Simulation summary

At the GGA-PBE level, the (110) surface plane of rutile-type silicon dioxide (6.0 Å thin film) shows an E<sub>vac</sub> − E<sub>CBM</sub> of 4.07 eV. Experiment gives SiO2 (phase not stated) an electron affinity of 0.9 eV.
At the r²SCAN level, GeN<sub>4</sub>Sn<sub>2</sub> in P2<sub>1</sub>/m, monoclinic shows a minimum distance between any two atoms of 1.830 Å.